DFT results

| Compound | Symmetry | Case | Functional | Remark | Result |
|---|---|---|---|---|---|
| Co3C2Se2O10 | #12 | neutral Co-on-Se antisite defect (Co_Se), periodic cell with 34 atoms | GGA-PBEsol | doubtful: the moment doesn't fit the electron count, so bands are partly filled on this k-mesh | net spin moment of the cell 17.12 μB; largest spin moment on one atom 2.504 μB |
| Ba2Ca2As2O | #139 | Ge replacing As (Ge_As), substituted fraction x = 1/10 | optB88-vdW | doubtful: the moment doesn't fit the electron count, so bands are partly filled on this k-mesh | net spin moment of the cell 0.809 μB; largest spin moment on one atom 0.171 μB |
| ScGaAl2O6 | P-3m1 | Cl substituting for O (next to 1 Al and 3 Ga), 16.7% Cl | DFT-LDA | doubtful: the moment doesn't fit the electron count, so bands are partly filled on this k-mesh | net spin moment of the cell 0.506 μB; largest spin moment on one atom 0.140 μB |
| KCeSiS4 | #4 | P replacing S (P_S) (site 2 of 4), doped with 12.5% phosphorus | GGA-PBEsol | - | net spin moment of the cell 1 μB; largest spin moment on one atom 0.566 μB |
| BaPdNiO4 | #74 | Sr replacing Ba (Sr_Ba), substituted fraction x = 1/4 | GAM | - | net spin moment of the cell 8 μB; largest spin moment on one atom 1.467 μB |
| La4Ti3O12 | #148 | Mn replacing Ti (Mn_Ti) (site 2 of 2), substituted fraction x = 1/6 | r²SCAN+rVV10 | - | net spin moment of the cell 3 μB |
| full-Heusler MnCu2In | - | Re replacing Mn (Re_Mn), substituted fraction x = 1/8 | DFT-LDA | doubtful | net spin moment of the cell 27.11 μB |
| palladium(IV) fluoride (PdF4) | #109 | Ag replacing Pd (Ag_Pd), substituted fraction x = 1/8 | SOGGA | - | net spin moment of the cell 1 μB; largest spin moment on one atom 0.261 μB |
| ordered In0.125Ga0.875Se0.625S0.375 | #1 | Br replacing S (Br_S) (site 3 of 3), substituted fraction x = 1/6 | vdW-DF2 | doubtful: the moment doesn't fit the electron count, so bands are partly filled on this k-mesh | net spin moment of the cell 0.767 μB; largest spin moment on one atom 0.092 μB |
| Ca2LaTaO6 | #148 | neutral La-on-Ca antisite defect (La_Ca), periodic cell with 30 atoms | GGA-PBEsol | doubtful: the moment doesn't fit the electron count, so bands are partly filled on this k-mesh | net spin moment of the cell 0.668 μB; largest spin moment on one atom 0.146 μB |
| NiBi2F8 | - | neutral F vacancy (next to 1 Ni) in a sheet, 33-atom cell | GGA-PBEsol | - | net spin moment of the cell 5 μB; largest spin moment on one atom 1.520 μB |
| Ba2UCu2Se5 | #12 | I replacing Se (I_Se) (site 3 of 3), substituted fraction x = 1/15 | GGA-PBEsol | - | net spin moment of the cell 7 μB; largest spin moment on one atom 2.078 μB |
| ordered Mg0.5Cd0.5S0.5Te0.5 | #24 | As replacing S (As_S), substituted fraction x = 1/8 | r2SCAN meta-GGA | - | net spin moment of the cell 1 μB; largest spin moment on one atom 0.418 μB |
| Ba3Sc4O9 | R-3m | Ti substituting for Sc (site 2 of 2), 1 in 12 | PBEsol+U | - | net spin moment of the cell 1 μB; largest spin moment on one atom 0.808 μB |
| ordered InP0.375As0.625 | #156 | neutral vacant As site (Va_As) (site 2 of 5), periodic cell with 48 atoms | DFT-LDA | doubtful | net spin moment of the cell 0.290 μB; largest spin moment on one atom 0.048 μB |
| Ba2Cu2Cd2S5 | #12 | Ni replacing Cu (Ni_Cu), substituted fraction x = 1/6 | GGA-PBEsol | - | net spin moment of the cell 1 μB; largest spin moment on one atom 0.598 μB |
| ilmenite-type zinc metagermanate | #148 | Re replacing Zn (Re_Zn), substituted fraction x = 1/8 | r2SCAN meta-GGA | - | net spin moment of the cell 1.074 μB |
| Cd3Zn4S3Te4 | #160 | As replacing Te (As_Te) (next to 1 Cd and 3 Zn), substituted fraction x = 1/12 | r²SCAN+D3(BJ)-ATM | doubtful | net spin moment of the cell 0.264 μB; largest spin moment on one atom 0.073 μB |
| distrontium stannate (Sr2SnO4) | #55 | neutral vacant Sn site (Va_Sn), periodic cell with 28 atoms | DFT-LDA | - | net spin moment of the cell 4 μB; largest spin moment on one atom 0.651 μB |
| TiMnPtAl | F-43m | Co substituting for Pt, 1 in 8 | GGA-PBEsol | doubtful: the moment doesn't fit the electron count, so bands are partly filled on this k-mesh | net spin moment of the cell 0.778 μB; largest spin moment on one atom 0.362 μB |
| NaMgSO4F | #15 | neutral vacant S site (Va_S), periodic cell with 32 atoms | DFT-LDA | - | net spin moment of the cell 6 μB; largest spin moment on one atom 1.480 μB |
| AuAgF6 | P312 | O substituting for F, 1 in 18 | r²SCAN+D3(BJ) | - | net spin moment of the cell 1 μB; largest spin moment on one atom 0.525 μB |
| rutile tin(IV) oxide | - | Na replacing Sn (Na_Sn), doped with 12.5% sodium | DFT-LDA | doubtful | net spin moment of the cell 0.002 μB; largest spin moment on one atom 0.000 μB |
| Hg2Mo2O7 | #2 | K replacing Hg (K_Hg) (site 2 of 2), substituted fraction x = 1/8 | DFT-LDA | - | net spin moment of the cell 1 μB; largest spin moment on one atom 0.538 μB |
| TaIrZn2 | #216 | Ni replacing Zn (Ni_Zn) (next to 4 Ir and 4 Zn), substituted fraction x = 1/16 | r2SCAN meta-GGA | doubtful: the moment doesn't fit the electron count, so bands are partly filled on this k-mesh | net spin moment of the cell 1.406 μB; largest spin moment on one atom 0.558 μB |
| zinc metasilicate ilmenite | - | Pt replacing Zn (Pt_Zn), doped with 25% platinum | GGA-PBEsol | - | net spin moment of the cell 2 μB; largest spin moment on one atom 1.191 μB |
| RuSn | #221 | neutral H at an interstitial site (H_i), periodic cell with 32 atoms | r2SCAN meta-GGA | doubtful: the moment doesn't fit the electron count, so bands are partly filled on this k-mesh | net spin moment of the cell 1.593 μB; largest spin moment on one atom 0.177 μB |
| Cs2Tl3Br5 | C2/m | Se substituting for Br (next to 2 Tl), 1 in 15 | AM05 | - | net spin moment of the cell 0.999 μB; largest spin moment on one atom 0.290 μB |
| copper metagermanate (CuGeO3) | - | neutral vacant Ge site (Va_Ge) in a sheet, periodic cell with 30 atoms | GAM | not the ground state | net spin moment of the cell 2 μB; largest spin moment on one atom 0.477 μB |
| rutile-like Co(dca)2 | - | Al replacing Co (Al_Co), substituted fraction x = 1/4 | r2SCAN meta-GGA | doubtful: the cells may be in different spin or electronic states, so their differences needn't come from the stated change | net spin moment of the cell 4 μB; largest spin moment on one atom 1.358 μB |
| Rb2PdH6 | #225 | neutral Rb self-interstitial (Rb_i), periodic cell with 36 atoms | MS-B86bl | doubtful | net spin moment of the cell 0.113 μB; largest spin moment on one atom 0.011 μB |
| LiAgSO4 | I-4 | Hg substituting for Ag, 1 in 5 | LDA+U | - | net spin moment of the cell 1 μB; largest spin moment on one atom 0.494 μB |